- Pb2ZrSnO6 in Fm-3m: HSE06 theoretical smallest direct gap 3.663 eV